DFT results

| Crystal | System | Functional | Bond length from Sn to the phenolic O of the ligand [Å] | tin–hydroxide bond length [Å] |
|---|---|---|---|---|
| monoanion [Sn(C$_6$H$_4$O$_2$)(OH)]⁻ in water solution | distorted trigonal pyramidal, singlet, ligand bound by 2 phenolic O; ligand, in any protonation state: catecholate | B3LYP-D4/C-PCM with no outer waters | 2.158 | 2.116 |